Calculated properties

Calculations on the ligand transfer F* + CCl4 → Cl* + CFCl3, which hands Cl to a top Ga atom (originally bonded to 3 F and 2 O) on fluorinated β-Ga2O3(010) with 11.6 F/nm² (1.37 nm² cell) with RPBE//r²SCAN+rVV10 (remark: r2SCAN+rVV10 missed its lab check on barriers; includes a rearrangement after desorption; the saddle may be that of another motion; the surface is metastable, as it has a lower form) yield an overall activation energy with desorption included, taken as the largest climb from any state to a later one of 0.85 eV.
With DD-RSH-CAM, we obtain for interstitial Fe (Fe_{i}) in alpha-germanium (remark: a lower state may be missing; a charge may not be stable; a further charge may be stable; this method missed its lab check) a maximum stable charge state of 2 e.
Calculations on the Li–vacancy complex (LiZn–VZn) in zincite (zinc monoxide) (charge -2, spin 1/2, about C1 symmetry, nucleus: Zn with 4 O at 1.93 to 1.98 Å, 1.97 Å from the atom with the most spin) with HSE06 (remark: the isotropic part lacks core polarization) yield a ⁶⁷Zn HFC tensor eigenvalue of least magnitude of -16.1 MHz, a principal component of A(⁶⁷Zn) with the second-largest absolute value of -21.2 MHz and a principal component of A(⁶⁷Zn) with the largest absolute value of -23.5 MHz.
Calculations on hydrogen interstitial (H_i) in a-In-Ga-Zn-O with In:Ga:Zn = 1:3:6 (154-atom sample no. 6) with DD-PBE0 + transition-state theory with r²SCAN prefactors (remark: a learned potential made the glass; the activation energy is too high, to judge by measurements) yield an activation energy of the defect diffusion coefficient, charge +1, 100–400 °C of 0.95 eV and a log10 of the diffusion pre-exponential factor D0 in cm²/s, charge state +1, 100 to 400 °C of -1.4.